## Si3H8 adsorbed on Ni-terminated δ-Ni2Si(100) (axes b < a < c) precovered with 2.9 PF3 per nm², 1.05 nm² cell
rev-vdW-DF2 results
remark: the layer rearranges into a higher form than its reference, and a lower one may exist; an adsorbate has partly split; it may split as it lands
d_min(Si–Ni), adsorbate Si to surface Ni: 2.29 Å
shortest adsorbate-surface Si-Si bond length: 2.88 Å
d_min(H–Ni), adsorbate H to surface Ni: 1.56 Å
longest Si-H bond length in the adsorbate: 1.74 Å
largest Si-Si bond length inside the adsorbate: 2.85 Å